{"formula": "orthorhombic Ga2SiSrZn", "sg": "Imm2", "xc": "DFT (r2SCAN)", "mean Bader charge (Sr) [e]": 1.38, "mean Bader charge (Zn) [e]": -0.07, "mean Bader charge (Ga) [e]": -0.28, "mean Bader charge (Si) [e]": -0.76}
{"formula": "tetragonal InIr4Ti5", "sg": "P4/mmm", "xc": "DFT (r2SCAN)", "mean Bader charge (Ti) [e]": 1.43, "mean Bader charge (Ir) [e]": -1.58, "mean Bader charge (In) [e]": -0.82}
{"formula": "tetragonal AgCd2GaTe4", "sg": "I-42m", "xc": "r2SCAN+rVV10", "mean Bader charge (Ag) [e]": 0.16, "mean Bader charge (Cd) [e]": 0.59, "mean Bader charge (Ga) [e]": 0.74, "mean Bader charge (Te) [e]": -0.52}
{"formula": "trigonal FRhS", "sg": "P3m1", "xc": "r2SCAN+rVV10", "mean Bader charge (Rh) [e]": 0.81, "mean Bader charge (S) [e]": -0.11, "mean Bader charge (F) [e]": -0.70}